r2SCAN meta-GGA predicts that the recoil ejection of SiBr from the surface of dimerized Si(100) (2×1) carrying 1.7 Br atoms/nm² on former H sites of an adlayer of one H per dimer atom (surface-normal impulse toward the vacuum on all of SiBr, linked to the slab by 3 Si–Si bonds, its Si located 2.08 Å below the uppermost atom, 1.18 nm² cell at 0 K) (remark: Bader's method divides the host's own bonds unreliably) has a Bader charge of the kicked Si (before the kick) of 0.47 e and a mean Bader charge of the Si bonded to it (before the kick) of 0.19 e.
r2SCAN meta-GGA gives the recoil ejection of SiO from the surface of Si0.5Ge0.5 (100) (2×1) dimer-reconstructed surface, one H per dimer atom, with 0.8 extra O/nm² (outward kick normal to the surface on all of SiO including shared ligands, 3 Si-Ge and 1 O-Si bonds to the surface, Si 2.83 Å below the highest atom, A = 1.22 nm², T = 0 K) (remark: Bader's method divides the host's own bonds unreliably) a Bader charge of the kicked Si (before the kick) of 1.16 e, a mean Bader charge of the Ge bonded to it (before the kick) of -0.16 e and a mean Bader charge of the Si bonded to it (before the kick) of 1.55 e.